Calculated properties

Q: What does r2SCAN meta-GGA give for Ni at the coincidence interface of Ir(111) with β-Si3N4(0001) (most stable site, one solute atom per 1.60 nm², matched at 25:3 surface cells, rotated by 30°, Si3N4 strained by 3.2% and 3.2%) (remark: an idealized interface, with no sites tried inside the Si3N4)?
A: The shortest Ni-N distance from the solute is 2.07 Å, the shortest Ni-Si distance from the solute is 2.55 Å, the shortest Ni-Ir distance from the solute is 2.63 Å, the Bader charge of the Ni solute is 0.45 e, the Hirshfeld magnetic moment of the Ni solute is 0.71 μB and the Voronoi volume of the Ni solute is 13.3 Å³.